Simulation summary

According to AM05, the (100) surface of Fe3Pt4Ni2 [C2/m] (7.8 Å film) has a magnetic moment per atom of 1.31 Bohr magnetons per atom.
According to r²SCAN+D3(BJ), In2Sb4TeSe7 [Pm] (remark: doubtful: it includes the strain energy of another functional's geometry) has a formation energy from the elements of -0.32 eV/atom.
At the vdW-DF-cx level, neutral vanadium on the Nb site (site 3 of 3) in Nb3V2C2N3 [P3m1] (40 atoms per supercell) shows a D(E) averaged from about 0.4 eV below to about 0.4 eV above EF of 0.560 states/eV per atom.
According to HSE06, the (100) surface of BaCoNiP2 [I-4m2] (7.6 Å film) has a D(E) averaged from about 0.2 eV below to about 0.2 eV above EF of 0.300 states/eV per atom.